Simulation summary

## Cd2 Mg1 S1 Se2 [P3m1, #156]
DFT-r2SCAN results
conduction-band effective mass: 0.22 mₑ

## Au2 Ga1 Sn2 [Cmc2$_1$, #36], (010) facet, 19.4 Å thick film
DFT (LDA) results
average DOS within approximately ±0.2 eV of the Fermi level: 0.297 states/eV per atom